Simulation summary

Q: What does HSE06 give for rhombohedral TlScS2 (R-3m)?
A: The softest optical mode frequency at q = 0 (negative if unstable) is 50.13 cm⁻¹.

Q: What does r2SCAN0 give for monoclinic Bi2FeF8 (C2/m) (biaxially strained by +0.5% in the (001) plane)?
A: The highest spin magnetic moment among all atomic sites is 3.628 Bohr magnetons.

Experiment gives Nb (Im-3m) a shear modulus of 38 GPa (annealed) and a longitudinal speed of sound of 4.92 km/s (polycrystal, 293 K). Experiment gives Nb (bcc, Im-3m) a Young's modulus of 105 GPa (298 K) and a Poisson's ratio of 0.38 (293 K).
Q: What does HSE06 give for Nb (Fd-3m)?
A: The N(E) within ~0.2 eV of EF is 0.799 states/eV per atom, the Voigt–Reuss–Hill shear modulus is 46.45 GPa, the polycrystalline Young's modulus (Hill) is 128.6 GPa, the E − E_bcc is 123.2 meV/atom, the isotropic Poisson ratio (VRH) is 0.385 and the isotropic aggregate VP is 5.453 km s⁻¹.

Q: What does M06-HF give for monoclinic HgPb3SSe3 (Pm)?
A: The threshold energy for strong absorption (10 per micrometer) is 6.468 eV, the reflectance at 589 nm is 14.64 %, the refractive index n (λ = 589 nm) is 2.240, the k at 589 nm is 0.000, the refractive index n (λ = 193 nm) is 3.325 and the k at 193 nm is 0.066.

Q: What does MS-PBEl give for monoclinic C5FeS5 (C2/c)?
A: The harmonic mean of the directional hole effective masses is 2.228 m_e.

Q: What does evGW0@r2SCAN give for monoclinic Bi2Si2O7 (C2/m) (+1% biaxial strain parallel to (001), zero out-of-plane strain)?
A: The calculated lowest direct bandgap is 4.006 eV.

Q: What does MVS give for tetragonal ZnAg9 (P4/m)?
A: The calculated band gap is 0.00 eV.

Task: estimate the TASK result for InAl4P4Sb (R3m).
Answer: calculated band gap 1.01 eV

Q: What does HSE06 give for cubic AgLa2Si (Fm-3m)?
A: The enthalpy of formation is -0.48 eV/atom.

Task: estimate the HSE12 result for rhombohedral Al5PSb4 (R3m) (biaxially strained by +0.5% in the (0001) plane).
Answer: calculated lowest direct bandgap 1.144 eV

Q: What does OFR2 give for Mg2Sn5S5Se2 (R3m) (-2.4% biaxial strain in the (10-10) plane)?
A: The N(E) within ~0.4 eV of EF is 0.063 states/eV per atom.

Task: estimate the SCAN+rVV10 result for tetragonal Ga2Sc3N5 (I-4m2) (biaxially strained by -3.6% in the (001) plane).
Answer: CBM effective mass 0.90 m_e

Q: What does HSE06+D3(BJ) give for triclinic C12H12Cl4AuN2 (P-1) (remark: doubtful: a missing or small moment may come from starting with too little spin, or none)?
A: The N(E) within ~0.4 eV of EF is 0.087 states/eV per atom.

Q: What does HSE06 give for Cd2Ge3O8 (C2/m) (-1.2% uniaxial strain along [100])?
A: The calculated band gap is 3.58 eV.

Task: estimate the rMS-RPBEl result for NiAg2Mn2O6 (R3) (at 6 GPa).
Answer: calculated band gap 1.41 eV

Task: estimate the PBEsol result for Ga4AlAs3Sb2 (Imm2) (-0.75% biaxial strain in the (100) plane).
Answer: calculated band gap 0.19 eV